Simulation summary

Q: What does PBE+U give for ScBi2FeO6 [R3, no. 146]?
A: The net magnetization is 0.50 μB/atom.

Q: What does DFT (PBEsol) give for GaAlAsSb [R3m] (+3% biaxial strain in the (0001) plane, other dimensions held)?
A: The strain energy is 19.95 meV/atom and the mean biaxial stress (tension positive) is 3.942 GPa.